Simulation summary

At the DFT (PBEsol) level, Sc2CuGa3 [No. 156] shows a K_0 of 96 GPa.

At the optB88-vdW level, SrPbC4N4S4 [No. 5] shows an effective mass of electrons of 0.80 m₀.

At the MACE-MPA-0 (machine-learned potential) level, Hg2SSe [No. 122] shows a C44 of 21.62 GPa, a Poisson's ratio (Hill) of 0.361, a speed of sound (longitudinal, polycrystalline) of 2.891 km/s, an aggregate shear-wave velocity V_S of 1.350 km/s and a Θ_D (elastic) of 147.2 K.

According to r2SCAN meta-GGA, GeSi4C [No. 44] (remark: without LO-TO splitting) has a highest Γ-point phonon frequency of 588 cm⁻¹.

According to PET-MAD-S 1.6+D3(BJ) (machine-learned potential), KBeSb [P-6m2] has a G_Hill of 25.86 GPa, an E_VRH of 61.89 GPa, a C11 of 99.68 GPa, a C12 of 23.69 GPa, a C13 of 8.06 GPa and a C33 of 49.63 GPa.

At the r2SCAN meta-GGA level, Ge3C [No. 166] (+1.6% (0001) biaxial strain) shows an a-axis lattice constant of 3.699 Å, a c of 35.94 Å, a ρ of 5.378 g/cm³, a mean distance to the closest neighbouring atom of 2.137 Å, a shortest C–neighbor distance in the first coordination shell of 1.992 Å and a longest C–neighbour distance in the first coordination sphere of 2.215 Å.

At the DFT (PBEsol) level, Li2CdSnSe2Te2 [No. 5] shows an effective mass of electrons of 0.14 m₀.

At the HSE06 hybrid DFT level, Sr2PtH4 [No. 139] (-1% (001) biaxial strain) shows an a-axis lattice constant of 3.798 Å, a c of 14.12 Å, a ρ of 6.102 g/cm³, a mean distance to the closest neighbouring atom of 2.087 Å, a shortest Sr–neighbor distance in the first coordination shell of 2.413 Å and a longest Sr–neighbour distance in the first coordination sphere of 2.714 Å.